{"compound": "GaAs (gallium monoarsenide)", "system": "Er_{Ga}, electrically neutral", "method": "r²SCAN + T-matrix and Boltzmann transport", "remark": "this method missed its lab check", "lattice thermal conductivity at 300 K (1e17 defects/cm³) [W/(m K)]": 42.4, "lattice thermal conductivity at 300 K (1e18 defects/cm³) [W/(m K)]": 40.8, "lattice thermal conductivity at 300 K (1e19 defects/cm³) [W/(m K)]": 33.9, "lattice thermal conductivity at 300 K (1e20 defects/cm³) [W/(m K)]": 20.2, "lattice thermal conductivity at 300 K (1e21 defects/cm³) [W/(m K)]": 8.18}
{"compound": "transition structure for gas-phase silyl-group transfer between IrCl₃ and SiH₄ to form Ir(SiH₃)Cl₂ and HCl", "system": "triplet PES, step 2/2", "method": "ωB97X-D3(BJ)", "magnitude of the imaginary frequency [cm-1]": 683, "Ir-H distance (additional bond between the two reactants) [Å]": 1.63, "Ir-H Mayer bond order (additional bond between the two reactants)": 0.52, "total Hirshfeld charge on the first reactant's atoms [e]": -0.15, "net spin population on the first reactant's atoms": 1.97}
{"compound": "Si(100)-(2×1), with one NH2 and one H on each dimer, and every NH2 on the same side of the row", "system": "band of the antisymmetric C-H stretch of CH3 bonded to Si (6 modes per cell) at the reacting site after the step N-H* + SiMe3(NMe2) → N-SiMe3* + HNMe2, 1.2 nm² cell", "method": "rev-vdW-DF2", "remark": "not checked against measurements; the product may have lower forms", "infrared intensity (per cell, field normal to the surface) [km/mol]": 24}
{"compound": "O vacancy close to the Si(001)/Si₄O₅N₂ interface", "system": "4.7 Å into the amorphous Si4O5N2 from interface 1, total charge 0, reaction: among the atoms of Si-Si + H2O, a step that breaks O-H and forms Si-H", "method": "HSE06", "remark": "one path at one site in one model; a more direct path may be much lower; may include a change elsewhere in the stack; not checked against measurements", "energy of the transition state relative to the neutral site alone and H2O in the gas [eV]": 0.27}
{"compound": "Al₃Sc (scandium trialuminide)", "space_group": "Pm-3m", "system": "Cr_{Al}", "method": "optB86b-vdW on r²SCAN geometries", "remark": "not checked against measurements", "solution energy (against bulk Cr and bulk Al) [eV]": 1.13}
{"compound": "clean Mo(110)", "system": "inhibitor layer of pentanenitrile (bound by BuCN → C5H8N* + ½ H2), 1.54 nm² of surface per supercell", "method": "RPBE//r²SCAN+rVV10", "remark": "r2SCAN+rVV10 missed its lab check on layers' densities and losses", "saturation coverage (until sites run out or further molecules gain over 2.0 eV less than the first) [molecules per nm²]": 2.6}
{"compound": "the gas-phase dissociative ionization e⁻ + B(O)H → BH⁺ + O + 2 e⁻", "method": "PBE0-D3(BJ)//ωB97X-D3(BJ)", "remark": "not checked against measurements", "thermochemical threshold energy at 0 K [eV]": 19.14}
{"compound": "reaction Ti(N(CH3)2)2Cl* → Ti(N(CH3)2)2* + Cl* on Si-terminated C54-TiSi2(111)", "method": "optB88-vdW//rev-vdW-DF2", "remark": "the same calculation in rev-vdW-DF2 missed its lab check", "activation barrier from the adsorbed reactant [eV]": 0.66}
{"compound": "CH₃N* → CH₂N* + H* on Al/Co-terminated CoAl(110)", "method": "harmonic transition-state theory on rev-vdW-DF2", "remark": "this method missed its lab check on barriers", "log10 of the forward rate constant in s⁻¹ (200 °C)": 9.7, "log10 of the forward rate constant in s⁻¹ (300 °C)": 10.2, "log10 of the forward rate constant in s⁻¹ (400 °C)": 10.6, "log10 of the backward rate constant in s⁻¹ (300 °C, per site at unit coverages)": 5.4}
{"compound": "Pca2₁ ZrO₂ with 12.5% In on cation sites, compensated by vacancies on 3.12% of O sites", "system": "no applied stress, one quasirandom Zr₂₈In₄O₆₂ supercell, single-domain homogeneous reversal, Pbcm-mediated, O crossing from one side of the cation planes to the other", "method": "LDA", "remark": "the same calculation in r2SCAN+rVV10 missed its lab check; real films switch at far lower fields", "intrinsic coercive field from the path's steepest slope (forward) [MV/cm]": 14.7, "intrinsic coercive field from the path's steepest slope (backward) [MV/cm]": 15.1}
{"compound": "Ca-substituted perovskite BaTiO₃ (6 Ca on Ba sites per 8 formula units)", "system": "unstressed P42mc structure, one quasi-random configuration, a ≤ b ≤ c in pseudocubic notation", "method": "PBEsol", "remark": "the same calculation in r2SCAN+rVV10 missed its lab check; the perovskite cell's tilts and polarity may come from its cation order; the cell is polar, so this may be a frozen ferroelectric's response", "soft-mode frequency along a [cm-1]": 74, "soft-mode frequency along b [cm-1]": 74, "soft-mode frequency along c [cm-1]": 98, "soft-mode share of the ionic permittivity along a": 0.72, "soft-mode share of the ionic permittivity along b": 0.72, "soft-mode share of the ionic permittivity along c": 0.23}
{"compound": "CF on am-SiO₂ with a surface OH concentration of 4.1×10¹⁴ cm⁻²", "system": "intact molecule, surface coverage 0.69 nm^-2", "method": "RPBE-D3//r²SCAN+rVV10", "remark": "the same calculation in r2SCAN+rVV10 missed its lab check; one small patch, and a learned potential made the glass; the surface is metastable, as it has a lower form; at best metastable, as a reacted form is lower in r2SCAN+rVV10", "adsorption energy (negative if bound) [eV]": -0.37}
{"compound": "trisilylamine adsorbed on bare MgO(100)", "system": "intact molecule, surface coverage 0.71 nm^-2", "method": "r²SCAN+rVV10", "remark": "not checked against measurements; at best metastable, as a reacted form is lower in r2SCAN+rVV10", "adsorption energy (negative if bound) [eV]": -1.26}
{"compound": "unimolecular gas-phase decomposition of Sr(OH)₂ to Sr(OH) + OH", "method": "PBE0-D3(BJ)//ωB97X-D3(BJ)", "remark": "not checked against measurements", "bond dissociation energy at 0 K [eV]": 4.26}
{"compound": "clean AlN (10-10)", "system": "reaction Be (adatom) + Al (top layer) → Be (top layer) + Al (adatom) (an adatom's exchange into the top layer), slab model with a 1.23 nm² lateral cell", "method": "ωB97M-V//r²SCAN+rVV10", "remark": "not checked against measurements", "reaction energy [eV]": -0.74}
{"compound": "clean Ru(0001)", "system": "F atom (bonded to S; one of 2 alike) of intact adsorbed SF4, at a coverage of 0.99/nm²", "method": "PBEsol ΔSCF on r²SCAN+rVV10 geometries", "remark": "its lab check passed, but had no case like this; at best metastable, as a reacted form is lower", "core-level F 1s binding energy (from the Fermi level, calibrated to one measured line) [eV]": 684.46}
{"compound": "a-HfO₂ with a surface OH coverage of 6.7 per nm²", "system": "reaction [C2H3O2]* + Hf(MeCp)2Me(OMe) → Me* + [C2H3O2]Hf(MeCp)2(OMe)* (Hf(MeCp)2Me(OMe) = methoxo(methyl)bis(methylcyclopentadienyl)hafnium) at a full inhibitor layer of acetic acid (bound by AcOH + OH* → C2H3O2* + H2O; 6.7 per nm²), less one molecule per cell,, A = 1.19 nm², P = 10 Pa", "method": "transition-state theory on r²SCAN+rVV10", "remark": "not checked against measurements; one patch of a glass that a learned potential made; the product can fall back, so it assumes a further step that takes 1 s; with estimated vibrations", "log10 of the net rate per site in s⁻¹, ignoring competing reactions (150 °C)": -23.9, "log10 of the net rate per site in s⁻¹, ignoring competing reactions (250 °C)": -22.6, "log10 of the net rate per site in s⁻¹, ignoring competing reactions (350 °C)": -21.8}
{"compound": "a-InGaZnO₄ at a low density of 5.53 g/cm³", "system": "O atom (bonded to 2 In and 2 Zn; 3.15 Å from the defect) at interstitial H (charge +1; as a hydroxyl; nearest metals Zn at 2.3 Å, Ga at 2.5 Å, In at 2.6 Å, Zn at 2.8 Å and In at 2.9 Å)", "method": "HSE06 on r²SCAN geometries", "remark": "such values missed their lab check; a learned potential made the glass", "quadrupole coupling C_Q of ¹⁷O [MHz]": 1.74}
{"compound": "BHOC(CH₃)(CHC(CH₃)(O))* → acac* + BH* on Rh(211)", "system": "acac: acetylacetonate", "method": "harmonic transition-state theory on optB88-vdW//rev-vdW-DF2", "remark": "the same calculation in rev-vdW-DF2 missed its lab check on barriers; a bond is so stretched that an adsorbate may be little more than its pieces; further bonds break past the saddle", "log10 of the forward rate constant in s⁻¹ (200 °C)": 6.8, "log10 of the forward rate constant in s⁻¹ (300 °C)": 7.8, "log10 of the forward rate constant in s⁻¹ (400 °C)": 8.5}
{"compound": "wurtzite GaN containing 25 at.% ytterbium relative to total cations", "system": "stress-free, Ga₃₆Yb₁₂N₄₈ SQS supercell, one configuration", "method": "r²SCAN+rVV10", "mean Bader charge of Ga [e]": 1.64, "mean Bader charge of Yb [e]": 1.94, "mean Bader charge of N [e]": -1.71}
{"compound": "Zr3Ga5", "space_group": "Cmcm", "system": "r2SCAN structure, axes b < a < c", "method": "LAK + Boltzmann transport with a constant mean free path", "remark": "the same calculation in r2SCAN missed its lab check", "apparent carrier density from the size of the mean Hall coefficient at 295 K [×10²² cm⁻³]": 0.998, "Hall mobility at 295 K per nm of mean free path [cm²/(V s)]": 2.73}
{"compound": "fluorinated monoclinic ZrO2(-111), with 18.0 F per nm²", "system": "etch step *ZrF4 + *O + HF(g) + H2O(g) → *ZrF4-F + *O-H + H2O(g) (HF splitting its H-F bond over ZrF4 and O, with H2O as the proton's relay), at a site with one Zr that starts bonded to O at 1.97, O at 1.99, O at 2.24, F at 2.02, F at 2.07, F at 2.16 and F at 2.36 Å, 1.33 nm² cell", "method": "rev-vdW-DF2//r²SCAN+rVV10", "remark": "not checked against measurements; a barrierless path may exist; a better way to the gas may need less; a higher saddle may lie on the way; no saddle was found; the surface is metastable, as it has a lower form", "activation barrier (from the start of the path) [eV]": 2.24}
{"compound": "gas-phase dissociative ionization e⁻ + TaO(OMe) → TaO⁺ + OCH3 + 2 e⁻", "method": "r²SCAN-D4//ωB97X-D3(BJ)", "remark": "not checked against measurements", "thermochemical threshold energy at 0 K [eV]": 12.41}
{"compound": "amorphous carbon-doped silicon oxide (SiCOH) with a methyl/Si molar ratio of two thirds (represented by Si₂₇C₁₈O₄₅H₅₄)", "system": "one triplet O2 molecule, at the bottleneck of one simulation cell, centered 1.81 Å from the nearest atom of the unperturbed glass, shortest guest–host contact O···H 2.43 Å", "method": "PBE0-D3(BJ) on r²SCAN+rVV10 geometries", "remark": "not checked against measurements; the glass is a bond-switching model; the search can miss sites where the gas takes an electron or reacts; what the saddle joins is unconfirmed; the top is approximate, as no saddle converged", "barrier to permeation (highest point of the easiest path through the glass, relative to the free gas) [eV]": 0.24, "barrier to diffusion (highest point of the easiest path through the glass, relative to the lowest site) [eV]": 0.44}